| crystal | space group | case | observed | method | remark | E_form [eV atom⁻¹] |
|---|---|---|---|---|---|---|
| rutile germanium dioxide | P42/mnm | - | formation enthalpy -580 kJ/mol (α, tetragonal) | MACE-MPA-0 (machine-learned potential) | - | -1.8 |
| tetragonal Y2Sc2Cu4O4TeSe3 | I4mm | - | - | SevenNet-0 (machine-learned potential) | - | -1.9 |
| triclinic ZrTaSi2C4 | P1 | - | - | SevenNet-l3i5 (machine-learned potential) | - | -0.1 |
| rhombohedral Cs3Rb2AuBi2 | R-3m | - | - | DFT-HSE06 | - | -0.5 |
| tetragonal SrAu5Ga | I-4m2 | - | - | DFT (LDA) | doubtful: it includes the strain energy of another functional's geometry | -0.4 |
| monoclinic Ir2Sb2SeS | P21 | - | - | DFT-HSE06 | - | -0.7 |
| monoclinic Ti2Mo3Si4 | P21/c | - | - | DFT-r2SCAN | - | -0.6 |
| TiNiCo2Al10 | I4/mmm | - | - | DFT-r2SCAN | - | -0.3 |
| tetragonal Ba2Zn7Al | P-4m2 | - | - | PET-MAD-S 1.6 (machine-learned potential) | - | -0.2 |
| LaPtGe3 | I4mm | - | - | SevenNet-l3i5 (machine-learned potential) | - | -0.8 |
| monoclinic Pt3TeS2Se3 | Cm | freestanding sheet, 1 layer thick | - | PET-MAD-S 1.6 (machine-learned potential) | doubtful: it includes the strain energy of another functional's geometry | -0.4 |
| trigonal IrNi3Cu2 | P-3m1 | - | - | DFT (LDA) | doubtful: it includes the strain energy of another functional's geometry | 0.0 |
| trigonal RhPt2Ga2 | P-3m1 | - | - | r2SCAN+SOC | - | -0.6 |
| orthorhombic W6Mo | Fmmm | - | - | DFT-HSE06 | doubtful: it includes the strain energy of another functional's geometry | 0.0 |
| monoclinic WMo2S4Te2 | Cm | - | - | rev-vdW-DF2 | doubtful: it includes the strain energy of another functional's geometry | -0.7 |
| La2Sc4Ge3O2 | I4/mmm | - | - | MACE-MPA-0 (machine-learned potential) | - | -1.7 |
| orthorhombic Pb3TeO4I2 | Amm2 | - | - | SevenNet-0 (machine-learned potential) | - | -1.1 |
| monoclinic Sr2Sc4SO7 | C2/m | - | - | MACE-MPA-0 (machine-learned potential) | - | -3.3 |
| tetragonal Cd2Hg2ZnTe5 | I-4m2 | - | - | r2SCAN+D3(BJ)-ATM | doubtful: it includes the strain energy of another functional's geometry | -0.4 |
| Cd3Se2Te | Fdd2 | - | - | DFT-HSE06 | doubtful: it includes the strain energy of another functional's geometry | -0.7 |
| monoclinic strontium iron niobate | P21/c | - | - | DFT-HSE06 | not the ground state | -2.7 |
| hexagonal LaZnAsN | P63mc | - | - | PET-OMAD-S (machine-learned potential) | - | -0.7 |
| orthorhombic ZrTi3N2 | Amm2 | - | - | DFT-r2SCAN | - | -1.4 |
| NaSr4B3N6 | Im-3m | - | - | DFT-r2SCAN | - | -1.3 |